DFT results

| Compound | Symmetry | Method | Remark | Formation energy [eV per atom] |
|---|---|---|---|---|
| Ca2ZrSnS6 | P21/c | DFT-PBEsol | - | -1.4 |
| Ca₄Se₃ | R3̄m | SG4 | doubtful: it includes the strain energy of another functional's geometry | -1.7 |
| HfSSe | Cm | MACE-MPA-0 (machine-learned potential) | doubtful: it includes the strain energy of another functional's geometry | -1.5 |
| AgAu2Sn | Cmc21 | PET-OMat-S (machine-learned potential) | - | -0.1 |